When Si at the Σ5 (310)[001] symmetric tilt grain boundary in bcc Mo (substituting on the most open Mo site, one solute atom per 0.78 nm²) is calculated with r2SCAN meta-GGA (remark: this method missed its lab check), the ΔE_seg (bulk Mo substitutional reference, negative = exothermic segregation) is -0.14 eV.